Computed values

With r2SCAN+rVV10, we obtain for As1 La3 O1 Sb1 [No. 11] a minimum La–O interatomic distance of 2.34 Å, a minimum La–As interatomic distance of 3.01 Å and a minimum La–Sb interatomic distance of 3.26 Å. Calculations on ErCo3Ga2 [P6/mmm] with r2SCAN meta-GGA yield a shortest Co–Co bond length of 2.39 Å, a minimum Co–Ga interatomic distance of 2.44 Å and a minimum Er–Co interatomic distance of 2.80 Å. Calculations on Cr4 N3 Ta2 Zn3 [No. 15] with r2SCAN meta-GGA yield a minimum Cr–N interatomic distance of 1.95 Å, a minimum Ta–N interatomic distance of 2.22 Å and a shortest Zn–Zn bond length of 2.51 Å. With r2SCAN meta-GGA, we obtain for Mn3 Ru1 Zr2 [No. 194] a shortest Mn–Mn bond length of 2.54 Å, a minimum Mn–Ru interatomic distance of 2.61 Å and a minimum Zr–Ru interatomic distance of 3.01 Å. With r2SCAN+rVV10, we obtain for TaNTe [R-3m] a minimum Ta–N interatomic distance of 2.09 Å and a minimum Ta–Te interatomic distance of 2.89 Å. With r2SCAN+rVV10, we obtain for AuGe2S2 [C2/m] a minimum Ge–S interatomic distance of 2.24 Å and a minimum Au–Ge interatomic distance of 2.49 Å. With r2SCAN+rVV10, we obtain for C₇H₅N₃O₆ [No. 2] a minimum C–H interatomic distance of 1.08 Å, a minimum O–N interatomic distance of 1.22 Å and a shortest C–C bond length of 1.38 Å. With r2SCAN+rVV10, we obtain for I8 Na1 Rb4 Tl3 [No. 166] a minimum Na–I interatomic distance of 3.35 Å, a minimum Tl–I interatomic distance of 3.49 Å and a minimum Rb–I interatomic distance of 3.59 Å. With r2SCAN meta-GGA, we obtain for As1 Ga1 Na1 [No. 12] a shortest Ga–Ga bond length of 2.50 Å, a minimum Ga–As interatomic distance of 2.52 Å and a minimum Na–As interatomic distance of 2.93 Å. With r2SCAN meta-GGA, we obtain for Sr2Pd3PtIn4 [P-4m2] a minimum Pd–In interatomic distance of 2.64 Å, a minimum Pt–In interatomic distance of 2.69 Å and a minimum Sr–Pd interatomic distance of 3.40 Å. Calculations on BaHo2CuO5 [Pnma] with r2SCAN+U yield a minimum Cu–O interatomic distance of 1.98 Å, a minimum Ho–O interatomic distance of 2.26 Å and a minimum Ba–O interatomic distance of 2.61 Å. Calculations on Li4 O6 Ru1 Sb1 [No. 5] with r2SCAN meta-GGA yield a minimum Sb–O interatomic distance of 1.99 Å, a minimum Ru–O interatomic distance of 2.01 Å and a minimum Li–O interatomic distance of 2.09 Å. Calculations on Si1 Y1 Zn11 [No. 12] with r2SCAN meta-GGA yield a shortest Zn–Zn bond length of 2.51 Å, a minimum Zn–Si interatomic distance of 2.56 Å and a minimum Y–Zn interatomic distance of 3.10 Å. With r2SCAN meta-GGA, we obtain for Np2PuScP4 [P2/m] a minimum Sc–P interatomic distance of 2.76 Å, a minimum Pu–P interatomic distance of 2.82 Å and a minimum Np–P interatomic distance of 2.83 Å. Calculations on Ge1 Na4 O3 [No. 9] with r2SCAN meta-GGA yield a minimum Ge–O interatomic distance of 1.83 Å and a minimum Na–O interatomic distance of 2.24 Å. Calculations on Ag1 Ti4 Zn5 [No. 123] with r2SCAN meta-GGA yield a minimum Ti–Zn interatomic distance of 2.77 Å and a minimum Ag–Zn interatomic distance of 2.78 Å.